* bare Pt(111), ordered monolayer of the carboxylic acid C11H5F17O2 (R-COOH → RCOO* + ½ H2, R = 1H,1H,2H,2H-perfluorodecyl), 2.5 molecules per nm², 1 per cell: rev-vdW-DF2 (remark: not checked against measurements) per-molecule reaction energy ΔEr (from the uncoated surface and gaseous reactant, ΔEr < 0 favorable) -0.85 eV, monolayer formation energy per unit area from the uncoated surface and the gas (negative if favourable) -2.1 eV/nm², bare-substrate work function 5.99 eV
* bare Co(0001), ordered monolayer of the phosphonic acid C18H39O3P (R-PO(OH)2 → RPO3H* + ½ H2, R = octadecyl), 3.17 molecules per nm², 1 per cell: r2SCAN+rVV10 on rev-vdW-DF2 geometries (remark: not checked against measurements) per-molecule reaction energy ΔEr (from the uncoated surface and gaseous reactant, ΔEr < 0 favorable) -3.25 eV, bare-substrate work function 5.12 eV
* clean TiC(100) surface, ordered monolayer of the amine C4H11N (R-NH2 → RNH2*, R = butyl), 3.57 molecules per nm², 1 per cell: BEEF-vdW on rev-vdW-DF2 geometries (remark: not checked against measurements) per-molecule reaction energy ΔEr (from the uncoated surface and gaseous reactant, ΔEr < 0 favorable) -0.75 eV, bare-substrate work function 4.65 eV
* clean MgO(100) surface, ordered monolayer of the sulfonic acid C18H38O3S (R-SO3H → RSO3* + H*, R = octadecyl, H* on a surface anion), 3.79 molecules per nm², 1 per cell: optB88-vdW on rev-vdW-DF2 geometries (remark: not checked against measurements) per-molecule reaction energy ΔEr (from the uncoated surface and gaseous reactant, ΔEr < 0 favorable) -3.93 eV
* pristine (111) facet of Ir, ordered monolayer of the carboxylic acid C13H26O2 (R-COOH → RCOO* + ½ H2, R = dodecyl), 4.49 molecules per nm², 2 per cell: r2SCAN+rVV10 on rev-vdW-DF2 geometries (remark: not checked against measurements; a thicker slab probably binds a little more strongly) per-molecule reaction energy ΔEr (from the uncoated surface and gaseous reactant, ΔEr < 0 favorable) -1.96 eV
* bare Ta(110), ordered monolayer of the thiol C6H5F9S (R-SH → RS* + ½ H2, R = 1H,1H,2H,2H-perfluorohexyl), 2.61 molecules per nm², 1 per cell: optB88-vdW on rev-vdW-DF2 geometries (remark: not checked against measurements) per-molecule reaction energy ΔEr (from the uncoated surface and gaseous reactant, ΔEr < 0 favorable) -3.47 eV
* clean β-Ga2O3(010), ordered monolayer of the thiol C12H26S (R-SH → RS* + H*, R = dodecyl, H* on a surface anion), 2.91 molecules per nm², 2 per cell: rev-vdW-DF2 (remark: not checked against measurements; the uncoated surface has a lower, rebuilt form) per-molecule reaction energy ΔEr (from the uncoated surface and gaseous reactant, ΔEr < 0 favorable) -3.19 eV, monolayer formation energy per unit area from the uncoated surface and the gas (negative if favourable) -9.3 eV/nm²
* pristine (100) facet of Cu, ordered monolayer of the thiol C6HF5S (R-SH → RS* + ½ H2, R = pentafluorophenyl), 3.16 molecules per nm², 2 per cell: BEEF-vdW on rev-vdW-DF2 geometries (remark: not checked against measurements; without the metal adatoms that real thiolates bind) per-molecule reaction energy ΔEr (from the uncoated surface and gaseous reactant, ΔEr < 0 favorable) -1.35 eV